Computed values

## C7H3F2N (P21/m)
r2SCAN+D3(BJ) results
remark: doubtful
lattice constant a: 3.680 Å

## Cs2NaSbO4 (I-4), at 1.5 GPa
hybrid DFT (HSE06) results
lattice constant a: 6.427 Å
lattice constant c: 8.174 Å
density: 4.667 g/cm³
mean distance to the nearest neighbour: 2.230 Å
shortest distance from O to its first shell of neighbours: 1.884 Å
longest distance from O to its first shell of neighbours: 1.884 Å

## ordered PbSe₀.₅S₁.₅ (Fmm2)
hybrid DFT (HSE06) results
lattice constant a: 7.632 Å
lattice constant b: 8.788 Å
lattice constant c: 8.780 Å
density: 6.650 g/cm³
mean distance to the nearest neighbour: 2.452 Å

## Ga2PAs (Cm)
DFT (r2SCAN) results
lattice constant a: 13.03 Å
lattice constant b: 3.930 Å
lattice constant c: 6.807 Å
density: 4.748 g/cm³
mean distance to the nearest neighbour: 2.384 Å
β of the conventional cell: 100.0 °